Compound; Symmetry; Method; Result
monoclinic N4W2Zr; No. 9; first-order quasi-harmonic phonons in HSE06 (with r²SCAN's k-mesh correction); "mean atomic volume at 300 K from the HSE06 hybrid functional with lattice vibrations included 11.40 Å³/atom; HSE06 share of the thermal expansion from γ > 0 modes offset by γ < 0 modes at 300 K 0.00 %"
NASICON-type NaO12P3Zr2; -; r²SCAN+rVV10; "shear modulus 49 GPa; modulus of elasticity in tension 126 GPa"
cubic Ba2InO6Pb; No. 225; r²SCAN+rVV10; "plasma frequency for light polarized along a 2.26 eV; plasma frequency for light polarized along b 2.26 eV; Drude plasma frequency for E ∥ c 2.26 eV; largest principal value of the plasma frequency tensor 2.26 eV"
orthorhombic Cl3CsGe; No. 36; r²SCAN+rVV10; "shear modulus 9 GPa; modulus of elasticity in tension 23 GPa"
triclinic As2Cs2O16SnTiW2; No. 1; r2SCAN meta-GGA; ε_elec from r2SCAN 3.00
Ra2TiSi2O8; P4bm; r2SCAN meta-GGA; cell volume per atom 15.3 Å³/atom
rhombohedral Ge3SiTe6; No. 146; r²SCAN+rVV10; net magnetic moment μ 0.00 μB per atom
orthorhombic O4VZn2; No. 74; r²SCAN+U; "maximum local magnetic moment 0.80 μ_B; Js 0.00 T; E(lowest non-FM order) − E(FM) -7 meV per magnetic atom"